Calculated properties

## tetragonal Al₄PtIr₃Y₂ (P4̄m2, tetragonal)
r²SCAN results
yttrium 4d occupation number per atom: 1.9
occupied Y 4d band centre relative to EF: -2.94 eV
iridium 5d occupation number per atom: 8.3
occupied Ir 5d band centre relative to EF: -2.92 eV
platinum 5d occupation number per atom: 9.0
occupied Pt 5d band centre relative to EF: -4.21 eV